Relaxed structures from a DFT study of an N vacancy near the interface of SiO2 on the polar faces of Al0.25Ga0.75N

They can include metastable forms and reference structures, such as a clean host or a free molecule. Learned potentials proposed many of the starting structures, and made any amorphous part.

A reaction's end (Al20Ga59H8N74O73Si33, charge +1), relaxed in r2SCAN:
267
Lattice="11.4786 0 0 -0.4415 11.4701 0 0.8757 -0.6175 24.9292" pbc="T T T"
N 2.311 8.825 0.444
N 8.509 7.16 0.479
N 4.639 11.05 0.579
N 9.421 4.144 0.685
N 6.255 4.878 0.749
N 3.307 5.701 0.728
N 0.174 6.432 0.706
N 5.435 7.917 0.679
N 10.774 9.551 0.843
N 7.804 10.311 0.836
N 1.899 0.404 0.868
N 10.395 1.12 0.931
N 7.241 1.896 0.865
N 1.053 3.38 0.862
N 4.149 2.684 0.957
Ga 8.046 5.393 1.242
Ga 10.307 7.7 1.22
Ga 4.109 9.285 1.198
Ga 6.813 0.072 1.327
Ga 3.763 0.835 1.299
Ga 11.171 4.686 1.335
Ga 1.934 7.02 1.26
Ga 7.235 8.501 1.288
Al 1.071 10.057 1.278
Ga 9.033 2.38 1.396
Ga 2.805 3.96 1.437
Al 5.034 6.161 1.369
Al 9.504 10.842 1.426
Al 0.615 1.64 1.464
Ga 5.924 3.157 1.502
N 8.054 5.441 3.238
N 10.294 7.716 3.207
N 7.179 8.476 3.245
N 4.125 9.212 3.207
N 1.124 9.984 3.207
N 6.803 0.081 3.284
N 3.751 0.843 3.288
N 0.654 1.63 3.337
N 8.997 2.398 3.346
N 11.191 4.681 3.287
N 5.024 6.209 3.273
N 1.99 7.005 3.256
N 9.468 10.787 3.304
N 5.921 3.195 3.424
N 2.832 3.981 3.382
Al 5.445 7.978 3.846
Ga 1.986 0.322 3.891
Ga 10.343 1.113 3.919
Ga 7.233 1.863 3.949
Ga 1.047 3.428 3.946
Ga 9.41 4.205 3.913
Al 6.338 4.971 3.908
Al 3.282 5.743 3.9
Ga 0.181 6.476 3.862
Ga 8.534 7.217 3.877
Al 2.402 8.754 3.868
Ga 10.803 9.496 3.852
Ga 7.685 10.264 3.894
Ga 4.605 11.002 3.881
Ga 4.14 2.628 3.96
N 6.346 4.974 5.811
N 3.251 5.757 5.81
N 0.202 6.452 5.846
N 8.546 7.248 5.838
N 5.44 8.013 5.764
N 2.421 8.741 5.803
N 10.802 9.516 5.81
N 4.662 10.968 5.843
N 1.998 0.346 5.872
N 10.341 1.109 5.862
N 7.214 1.838 5.893
N 4.135 2.616 5.941
N 1.012 3.441 5.889
N 9.461 4.216 5.868
N 7.658 10.303 5.859
Ga 9.002 2.401 6.439
Ga 2.796 3.963 6.434
Al 11.198 4.703 6.446
Al 1.939 6.99 6.405
Ga 10.323 7.746 6.444
Al 4.165 9.233 6.424
Ga 1.078 10.031 6.446
Ga 9.455 10.777 6.439
Al 6.809 0.081 6.453
Ga 3.8 0.766 6.534
Ga 0.635 1.619 6.46
Ga 5.931 3.189 6.46
Ga 8.103 5.47 6.5
Ga 5.032 6.246 6.489
Ga 7.197 8.506 6.477
N 11.191 4.685 8.337
N 1.923 7.002 8.311
N 4.183 9.222 8.342
N 6.786 0.122 8.355
N 0.589 1.596 8.414
N 8.963 2.41 8.366
N 5.918 3.286 8.429
N 2.796 3.997 8.383
N 10.286 7.777 8.401
N 7.145 8.49 8.449
N 1.052 10.094 8.429
N 9.445 10.772 8.386
N 8.064 5.472 8.46
N 5.074 6.262 8.499
H 3.237 1.284 8.767
Ga 0.127 6.48 8.946
Ga 2.391 8.782 8.927
Ga 4.524 11.092 8.876
Ga 10.248 1.117 8.976
Ga 7.211 1.917 9.019
Al 4.209 3.022 9.009
Ga 1.014 3.415 9.044
Ga 9.425 4.183 9.014
Ga 3.265 5.778 9.027
Ga 7.661 10.285 8.992
Al 6.371 5.012 9.138
Ga 8.529 7.261 9.098
Al 5.438 8.031 9.14
Ga 10.749 9.519 9.097
Al 1.646 0.296 9.188
H 2.731 1.782 9.215
N 4.115 2.762 10.782
N 10.3 1.134 10.883
N 9.438 4.117 10.925
N 0.158 6.507 10.871
N 2.36 8.703 10.862
N 7.698 10.303 10.908
N 4.508 11.062 10.931
N 1.972 0.396 11.044
N 7.255 1.929 10.971
N 0.998 3.325 10.989
N 3.203 5.747 11.016
N 8.545 7.263 11.041
N 6.325 4.956 11.098
N 5.347 8.103 11.133
N 10.832 9.6 11.098
Al 1.873 6.975 11.222
Ga 6.783 0.115 11.478
Ga 3.826 1.03 11.531
Ga 11.194 4.695 11.526
Al 0.529 1.574 11.608
Al 9.018 2.387 11.56
Ga 5.852 3.105 11.61
Al 3.952 9.369 11.614
Ga 9.425 10.848 11.565
Ga 2.74 3.93 11.665
Ga 8.174 5.431 11.66
Ga 7.223 8.555 11.681
Ga 1.185 10.044 11.665
Ga 4.978 6.242 11.805
Ga 10.33 7.754 11.758
O 5.031 1.96 13.013
O 2.63 9.809 13.102
O 11.687 0.959 13.205
H 2.828 3.781 13.174
O 6.889 -0.097 13.251
O 9.289 2.146 13.252
O 11.4 5.149 13.264
H 10.551 7.867 13.27
O 8.706 5.265 13.366
O 7.523 8.912 13.45
O 4.966 6.021 13.621
O 9.049 11.053 13.722
Si 10.263 1.093 13.978
Si 7.464 10.409 14.028
Si 10.089 5.244 14.192
O 3.23 7.696 14.523
Si 5.168 2.27 14.635
O 6.36 3.401 14.725
Si 2.977 9.282 14.665
Si 4.097 6.368 14.939
O 4.383 10.02 14.879
O 3.698 2.731 15.118
O 10.139 3.999 15.209
O 2.956 5.24 15.23
O 10.093 6.557 15.171
O 5.563 1.007 15.542
O 10.588 1.46 15.512
O 6.89 10.491 15.547
O 1.126 3.234 15.681
Si 2.657 3.756 15.819
O 7.728 5.604 15.846
O 1.885 9.536 15.821
Si 5.337 10.907 15.845
Si 11.04 2.958 16.022
Si 7.091 4.092 16.023
O 4.987 6.628 16.308
Si 8.925 6.676 16.27
O 8.623 8.275 16.496
O 10.918 9.65 16.629
O 8.095 3.029 16.713
O 5.87 4.304 17.072
Si 0.958 9.383 17.167
Si 9.467 9.396 17.332
O 4.83 10.555 17.326
O 2.955 3.778 17.382
O 10.58 3.08 17.579
Si 5.544 5.791 17.628
O 8.615 10.754 17.598
O 9.429 6.175 17.725
O 1.064 7.919 17.897
Si 9.017 2.979 18.062
O 1.427 10.523 18.242
O 6.879 6.297 18.448
Si 3.109 4.603 18.744
O 4.354 5.645 18.7
O 8.827 1.595 18.847
O 9.867 8.914 18.831
Si 8.454 0.036 18.929
Si 8.383 5.79 18.904
Si 4.904 10.996 18.885
O 8.515 4.175 19.049
O 1.798 5.523 18.972
O 6.882 -0.107 19.118
O 4.478 0.884 19.103
Si 1.358 7.052 19.267
Si 1.677 -0.381 19.769
O 3.393 3.427 19.802
O 4.428 9.713 19.773
O 2.096 1.169 19.97
O 2.58 7.798 20.015
Si 3.581 1.847 20.074
O 11.541 6.886 20.245
Si 9.936 9.842 20.172
O 8.643 10.791 20.242
O 11.179 10.866 20.183
O 8.862 6.506 20.266
Si 3.254 9.092 20.71
O 2.134 10.254 20.82
Si 10.154 7.123 21.033
O 10.011 8.716 21.31
O 4.346 1.883 21.495
O 5.801 -0.267 22.066
O 3.648 8.644 22.23
O 10.093 6.442 22.535
Si 5.263 1.149 22.581
O 5.359 4.16 23.243
O 1.559 7.304 23.244
O 6.155 8.622 23.152
O 11.491 4.27 23.279
O 6.466 1.918 23.361
O 10.215 1.9 23.387
O 8.795 4.092 23.388
O 2.764 4.683 23.35
O 7.405 6.235 23.39
O 1.571 0.874 23.499
O 4.689 6.589 23.54
Si 2.709 8.368 23.542
Ga 6.036 10.363 23.503
O 8.223 -0.577 23.563
O 8.742 8.312 23.57
O 10.362 10.333 23.617
O 4.154 0.641 23.735
Ga 7.034 3.697 23.72
Ga 1.204 5.562 23.673
Si 8.964 6.723 23.664
O 2.022 9.854 23.676
Si 10.226 3.447 23.793
Si 6.16 7.22 23.828
Ga 11.305 0.579 23.872
Si 4.215 5.056 23.85
Si 2.739 -0.064 24.032
Si 8.886 9.841 23.99
H 8.077 1.26 24.768
H 1.964 2.748 24.765
H 11.599 9.027 24.751
H 5.114 2.114 24.871

A reaction's end (Al20Ga59H8N74O73Si33, charge +1), relaxed in r2SCAN:
267
Lattice="11.4786 0 0 -0.4415 11.4701 0 0.8757 -0.6175 24.9292" pbc="T T T"
N 2.283 8.82 0.436
N 8.472 7.162 0.481
N 4.602 11.05 0.581
N 9.383 4.145 0.678
N 6.22 4.881 0.748
N 3.276 5.705 0.721
N 0.141 6.436 0.696
N 5.4 7.918 0.682
N 1.016 3.391 0.832
N 10.727 9.548 0.824
N 7.76 10.309 0.833
N 1.857 0.405 0.859
N 10.345 1.121 0.911
N 7.2 1.892 0.865
N 4.113 2.686 0.953
Ga 8.011 5.395 1.243
Ga 10.269 7.698 1.214
Ga 4.074 9.286 1.201
Al 1.026 10.046 1.242
Ga 6.772 0.071 1.335
Ga 3.723 0.836 1.288
Ga 11.134 4.691 1.325
Ga 1.901 7.019 1.257
Ga 7.199 8.5 1.293
Al 0.563 1.654 1.422
Ga 8.99 2.382 1.389
Ga 2.766 3.965 1.419
Al 5 6.163 1.373
Al 9.463 10.843 1.414
Ga 5.889 3.16 1.497
N 8.016 5.441 3.239
N 10.254 7.707 3.199
N 4.09 9.221 3.22
N 1.076 9.956 3.165
N 6.754 0.081 3.299
N 3.698 0.845 3.284
N 0.59 1.652 3.287
N 8.949 2.402 3.339
N 11.154 4.685 3.277
N 4.99 6.215 3.281
N 1.958 7.003 3.254
N 7.14 8.476 3.251
N 9.424 10.787 3.292
N 5.886 3.199 3.418
N 2.793 3.988 3.362
Ga 1.891 0.308 3.791
Ga 10.757 9.487 3.834
Ga 10.296 1.118 3.902
Ga 4.101 2.647 3.929
Ga 1.011 3.43 3.929
Ga 9.376 4.206 3.911
Al 6.304 4.973 3.914
Al 3.248 5.742 3.903
Ga 0.148 6.476 3.86
Ga 8.496 7.215 3.88
Al 5.408 7.985 3.862
Al 2.365 8.752 3.864
Ga 7.644 10.264 3.899
Ga 4.556 11.012 3.893
Ga 7.192 1.867 3.957
N 1.841 0.308 5.726
N 10.285 1.107 5.843
N 6.312 4.972 5.816
N 3.226 5.745 5.815
N 0.181 6.449 5.844
N 8.507 7.243 5.841
N 5.398 8.036 5.788
N 2.398 8.739 5.805
N 10.745 9.495 5.787
N 7.177 1.839 5.901
N 4.096 2.622 5.912
N 0.988 3.438 5.87
N 9.436 4.215 5.866
N 7.603 10.306 5.863
N 4.568 11.028 5.906
Ga 3.59 0.808 6.3
Ga 0.576 1.619 6.43
Ga 8.968 2.403 6.442
Al 11.179 4.697 6.443
Al 1.922 6.98 6.412
Ga 10.29 7.731 6.445
Ga 1.021 10.005 6.413
Ga 9.416 10.772 6.426
Al 6.764 0.092 6.482
Ga 5.897 3.186 6.478
Ga 2.769 3.951 6.453
Ga 8.075 5.464 6.508
Ga 5.004 6.25 6.498
Ga 7.168 8.506 6.493
Al 4.128 9.267 6.457
H 3.029 0.721 7.919
N 11.209 4.671 8.332
N 1.949 6.966 8.319
N 6.857 0.105 8.379
N 0.602 1.594 8.384
N 8.983 2.403 8.365
N 5.934 3.281 8.439
N 2.842 3.888 8.399
N 10.283 7.76 8.399
N 4.188 9.294 8.389
N 1.043 10.049 8.39
N 9.467 10.76 8.37
N 8.063 5.461 8.466
N 5.067 6.263 8.505
N 7.142 8.485 8.469
Ga 0.133 6.466 8.941
Ga 2.39 8.766 8.93
Al 1.771 0.308 9.011
H 4.545 1.084 8.956
Ga 10.277 1.105 8.963
Ga 7.239 1.925 9.036
Al 4.245 2.835 9.031
Ga 1.04 3.388 9.037
Ga 9.438 4.177 9.013
Ga 3.28 5.699 9.041
Ga 7.717 10.266 9.013
Al 6.365 4.997 9.143
Ga 8.531 7.245 9.109
Ga 10.769 9.508 9.079
Ga 4.755 11.008 9.139
Al 5.436 8.018 9.166
N 4.101 2.768 10.831
N 2.035 0.397 10.915
N 10.321 1.118 10.864
N 9.453 4.11 10.924
N 0.17 6.496 10.864
N 2.384 8.691 10.862
N 7.723 10.297 10.933
N 7.278 1.929 10.988
N 1.01 3.311 10.979
N 3.214 5.729 11.026
N 6.34 4.945 11.102
N 8.557 7.256 11.052
N 10.857 9.587 11.077
N 4.581 11.013 11.088
Al 1.886 6.961 11.21
N 5.361 8.085 11.154
Ga 3.85 1.015 11.509
Al 0.572 1.542 11.538
Ga 11.212 4.679 11.521
Ga 6.852 0.132 11.572
Al 9.057 2.377 11.562
Ga 5.861 3.102 11.63
Ga 1.207 10.06 11.593
Ga 9.465 10.835 11.561
Ga 2.742 3.917 11.692
Ga 8.189 5.419 11.668
Ga 7.24 8.547 11.703
Al 3.959 9.326 11.694
Ga 4.994 6.22 11.81
Ga 10.353 7.746 11.754
O 5.091 1.965 13.039
O 11.766 0.891 13.14
O 2.652 9.79 13.104
O 9.389 2.119 13.24
H 2.768 3.799 13.206
O 7.02 -0.009 13.334
O 11.422 5.145 13.256
H 10.562 7.868 13.266
O 8.729 5.249 13.374
O 7.529 8.929 13.469
O 5.009 6.016 13.628
O 9.135 11.019 13.753
Si 10.362 1.058 13.956
Si 7.536 10.416 14.075
Si 10.118 5.233 14.192
O 3.311 7.721 14.542
Si 5.228 2.281 14.654
O 6.416 3.414 14.74
Si 3.014 9.299 14.676
O 4.404 10.078 14.872
Si 4.155 6.377 14.951
O 3.759 2.75 15.134
O 10.179 3.987 15.21
O 3.002 5.262 15.242
O 10.132 6.548 15.171
O 10.701 1.447 15.481
O 5.627 1.029 15.579
O 6.926 10.47 15.584
O 1.18 3.254 15.674
Si 2.71 3.773 15.821
O 1.919 9.534 15.832
O 7.778 5.602 15.867
Si 5.377 10.922 15.86
Si 11.099 2.952 16.01
Si 7.142 4.09 16.042
O 5.05 6.625 16.317
Si 8.974 6.675 16.278
O 8.667 8.274 16.5
O 10.949 9.658 16.638
O 8.146 3.021 16.723
O 5.923 4.298 17.096
Si 0.988 9.387 17.175
Si 9.5 9.397 17.343
O 4.856 10.558 17.336
O 2.995 3.796 17.387
O 10.635 3.053 17.568
Si 5.594 5.789 17.641
O 8.647 10.754 17.612
O 9.483 6.184 17.736
O 1.083 7.923 17.909
Si 9.075 2.97 18.065
O 1.456 10.527 18.248
O 6.93 6.292 18.462
Si 3.147 4.62 18.748
O 4.397 5.657 18.708
O 9.897 8.912 18.842
Si 5.372 -0.463 18.893
Si 8.484 0.037 18.94
O 8.875 1.592 18.861
Si 8.435 5.786 18.91
O 1.837 5.539 18.982
O 6.909 -0.092 19.125
O 4.501 0.893 19.111
O 8.584 4.173 19.05
Si 1.382 7.062 19.28
Si 1.696 -0.365 19.768
O 3.421 3.441 19.805
O 4.455 9.725 19.784
O 2.107 1.188 19.951
O 2.597 7.823 20.023
Si 3.593 1.859 20.069
Si 9.963 9.841 20.182
O 11.201 10.87 20.188
O 8.898 6.503 20.277
O 11.572 6.882 20.267
O 8.664 10.784 20.254
Si 3.273 9.115 20.718
O 2.163 10.288 20.826
Si 10.182 7.124 21.05
O 10.044 8.717 21.321
O 4.333 1.892 21.502
O 5.777 -0.264 22.07
O 3.645 8.664 22.242
Si 5.239 1.15 22.588
O 10.094 6.449 22.556
O 5.332 4.161 23.238
O 1.549 7.299 23.224
O 6.137 8.623 23.157
O 11.469 4.262 23.278
O 2.736 4.682 23.346
O 6.437 1.919 23.376
O 10.174 1.905 23.372
O 8.766 4.102 23.381
O 7.38 6.237 23.389
O 1.531 0.866 23.49
O 4.663 6.591 23.532
Si 2.692 8.365 23.537
Ga 6.003 10.362 23.507
O 8.187 -0.572 23.562
O 8.716 8.312 23.56
O 10.322 10.333 23.609
O 4.12 0.637 23.731
Ga 7.006 3.703 23.72
Ga 1.175 5.562 23.664
Si 8.94 6.725 23.664
O 1.987 9.845 23.679
Si 10.193 3.45 23.786
Si 4.188 5.058 23.844
Si 6.133 7.22 23.829
Ga 11.26 0.579 23.854
Si 2.703 -0.068 24.022
Si 8.847 9.841 23.985
H 1.928 2.779 24.736
H 11.54 9.022 24.732
H 8.031 1.249 24.768
H 5.085 2.116 24.868

A reaction's end (Al20Ga59H8N74O73Si33, charge +1), relaxed in HSE06:
267
Lattice="11.4786 0 0 -0.4415 11.4701 0 0.8757 -0.6175 24.9292" pbc="T T T"
N 8.512 7.169 0.484
N 2.318 8.829 0.455
N 4.642 11.057 0.596
N 9.425 4.151 0.694
N 3.311 5.705 0.735
N 0.18 6.436 0.717
N 5.439 7.924 0.693
N 6.256 4.882 0.756
N 1.906 0.408 0.881
N 10.396 1.128 0.944
N 7.243 1.902 0.879
N 1.058 3.383 0.873
N 10.78 9.556 0.853
N 7.805 10.313 0.854
N 4.154 2.685 0.967
Ga 8.047 5.401 1.242
Ga 10.312 7.705 1.226
Ga 4.112 9.291 1.208
Ga 6.815 0.078 1.34
Ga 3.767 0.839 1.317
Ga 11.175 4.69 1.342
Ga 1.94 7.026 1.267
Ga 7.238 8.503 1.296
Al 1.077 10.06 1.283
Ga 9.034 2.387 1.405
Ga 2.811 3.963 1.442
Al 5.037 6.165 1.374
Al 9.509 10.848 1.432
Al 0.617 1.643 1.471
Ga 5.925 3.164 1.51
N 8.056 5.447 3.239
N 10.296 7.718 3.211
N 4.127 9.219 3.215
N 1.127 9.986 3.212
N 6.803 0.085 3.295
N 3.754 0.848 3.299
N 0.657 1.633 3.343
N 11.193 4.685 3.293
N 5.026 6.213 3.277
N 1.992 7.009 3.26
N 7.181 8.479 3.25
N 9.469 10.789 3.309
N 8.998 2.403 3.353
N 5.924 3.199 3.43
N 2.834 3.985 3.386
Al 5.446 7.983 3.848
Ga 1.988 0.324 3.893
Ga 10.345 1.117 3.918
Ga 1.049 3.432 3.946
Ga 9.411 4.21 3.914
Al 6.341 4.977 3.908
Al 3.284 5.748 3.902
Ga 0.184 6.48 3.863
Ga 8.534 7.22 3.879
Al 2.406 8.756 3.872
Ga 10.805 9.498 3.851
Ga 7.685 10.268 3.896
Ga 4.605 11.007 3.893
Ga 7.235 1.867 3.953
Ga 4.143 2.635 3.965
N 6.348 4.979 5.808
N 3.253 5.758 5.811
N 0.203 6.454 5.845
N 8.546 7.252 5.837
N 5.44 8.018 5.765
N 2.421 8.743 5.805
N 10.801 9.517 5.807
N 1.997 0.347 5.871
N 10.342 1.111 5.86
N 7.217 1.841 5.894
N 4.137 2.622 5.941
N 1.014 3.442 5.888
N 9.461 4.218 5.867
N 7.656 10.306 5.86
N 4.654 10.978 5.853
Ga 9.005 2.402 6.435
Ga 2.797 3.964 6.431
Al 11.2 4.703 6.439
Al 1.941 6.99 6.402
Ga 10.323 7.748 6.441
Al 4.166 9.238 6.422
Ga 1.077 10.032 6.44
Ga 9.455 10.779 6.434
Al 6.806 0.084 6.453
Ga 3.79 0.779 6.543
Ga 0.636 1.618 6.456
Ga 5.934 3.194 6.453
Ga 8.104 5.474 6.495
Ga 5.034 6.25 6.483
Ga 7.196 8.509 6.473
N 11.193 4.682 8.329
N 1.926 6.996 8.309
N 4.183 9.227 8.338
N 6.782 0.125 8.354
N 0.597 1.588 8.409
N 8.97 2.408 8.36
N 5.933 3.293 8.419
N 2.804 3.986 8.378
N 10.285 7.773 8.395
N 7.145 8.491 8.443
N 1.046 10.081 8.42
N 9.445 10.769 8.379
N 8.067 5.473 8.453
N 5.076 6.263 8.489
H 3.146 1.365 8.848
Ga 0.127 6.476 8.931
Ga 2.393 8.78 8.914
Ga 4.523 11.093 8.88
Ga 10.253 1.113 8.964
Ga 7.217 1.918 9.008
Al 4.229 3.015 8.988
Ga 1.013 3.413 9.029
Ga 9.425 4.182 9.002
Ga 3.272 5.77 9.014
Ga 7.66 10.286 8.981
Al 6.375 5.017 9.132
Ga 8.528 7.26 9.09
Al 5.438 8.031 9.131
Ga 10.746 9.514 9.09
Al 1.647 0.278 9.176
H 2.686 1.825 9.326
N 4.123 2.754 10.762
N 2.36 8.701 10.846
N 10.301 1.127 10.868
N 9.44 4.116 10.911
N 0.161 6.501 10.855
N 7.7 10.302 10.895
N 4.508 11.058 10.923
N 1.976 0.387 11.034
N 7.257 1.926 10.958
N 0.999 3.319 10.975
N 3.206 5.744 10.999
N 8.544 7.26 11.031
N 6.325 4.955 11.091
N 5.348 8.101 11.121
N 10.834 9.598 11.089
Al 1.876 6.971 11.186
Ga 6.786 0.112 11.463
Ga 3.829 1.027 11.518
Al 9.023 2.385 11.539
Ga 11.195 4.691 11.515
Al 0.528 1.567 11.586
Ga 5.855 3.103 11.593
Ga 2.745 3.926 11.641
Al 3.951 9.362 11.597
Ga 9.427 10.845 11.555
Ga 8.175 5.428 11.65
Ga 10.333 7.749 11.741
Ga 7.223 8.556 11.665
Ga 1.186 10.036 11.654
Ga 4.976 6.242 11.794
O 5.028 1.975 13.003
O 2.632 9.773 13.095
O 6.879 -0.102 13.233
O 11.685 0.949 13.18
O 9.298 2.148 13.228
H 2.839 3.771 13.154
O 11.384 5.153 13.249
H 10.557 7.856 13.258
O 8.701 5.256 13.357
O 7.523 8.92 13.43
O 4.951 6.046 13.611
O 9.04 11.061 13.694
Si 10.264 1.093 13.953
Si 7.457 10.412 14.007
Si 10.081 5.241 14.182
Si 5.162 2.268 14.627
O 3.227 7.694 14.571
O 6.347 3.4 14.736
Si 2.966 9.275 14.67
Si 4.096 6.36 14.943
O 4.358 10.032 14.892
O 3.691 2.718 15.114
O 10.15 3.998 15.2
O 2.96 5.223 15.21
O 10.075 6.55 15.163
O 5.562 1.004 15.526
O 10.592 1.458 15.483
O 6.883 10.489 15.524
O 1.128 3.223 15.68
Si 2.656 3.748 15.811
O 7.721 5.59 15.848
O 1.857 9.535 15.809
Si 5.335 10.909 15.837
Si 11.041 2.949 16.008
Si 7.087 4.08 16.031
O 4.989 6.591 16.313
Si 8.915 6.66 16.268
O 8.615 8.256 16.505
O 10.901 9.638 16.634
O 8.102 3.022 16.706
O 5.882 4.281 17.094
Si 0.943 9.379 17.161
Si 9.452 9.38 17.337
O 4.858 10.565 17.328
O 2.954 3.787 17.372
O 10.581 3.058 17.564
Si 5.547 5.768 17.637
O 8.591 10.731 17.604
O 9.422 6.156 17.719
O 1.062 7.921 17.901
Si 9.021 2.965 18.053
O 1.41 10.523 18.229
O 6.881 6.275 18.456
Si 3.105 4.596 18.741
O 4.358 5.626 18.708
O 8.826 1.581 18.833
O 9.856 8.907 18.834
Si 8.449 0.026 18.932
Si 8.386 5.769 18.902
Si 4.909 10.994 18.889
O 8.526 4.157 19.045
O 1.798 5.521 18.969
O 6.881 -0.11 19.147
O 4.478 0.876 19.103
Si 1.359 7.049 19.265
Si 1.672 -0.393 19.758
O 3.376 3.411 19.79
O 4.425 9.71 19.771
O 2.099 1.151 19.97
O 2.588 7.785 20.007
Si 3.579 1.836 20.071
O 11.546 6.887 20.249
Si 9.933 9.836 20.169
O 8.649 10.792 20.242
O 11.178 10.853 20.178
O 8.873 6.487 20.259
Si 3.253 9.08 20.703
O 2.125 10.232 20.799
Si 10.153 7.119 21.028
O 10.003 8.709 21.304
O 4.347 1.881 21.488
O 5.803 -0.253 22.093
O 3.639 8.64 22.225
O 10.08 6.452 22.535
Si 5.256 1.161 22.588
O 5.373 4.197 23.239
O 6.147 8.633 23.178
O 11.488 4.29 23.294
O 1.569 7.309 23.268
O 6.448 1.941 23.37
O 10.229 1.915 23.398
O 8.798 4.099 23.406
O 2.775 4.692 23.362
O 7.406 6.249 23.403
O 1.572 0.871 23.527
Ga 6.04 10.374 23.522
O 8.225 -0.57 23.593
O 4.685 6.609 23.562
O 8.739 8.322 23.583
Si 2.721 8.37 23.552
O 10.359 10.339 23.648
O 4.149 0.659 23.742
Ga 7.035 3.71 23.725
Ga 1.216 5.566 23.685
Si 8.963 6.735 23.671
O 2.045 9.859 23.691
Si 10.23 3.46 23.805
Si 6.161 7.23 23.845
Ga 11.305 0.585 23.885
Si 4.223 5.071 23.859
Si 2.746 -0.059 24.049
Si 8.885 9.846 24.013
H 8.079 1.262 24.784
H 1.966 2.742 24.779
H 11.605 9.039 24.763
H 5.121 2.105 24.882
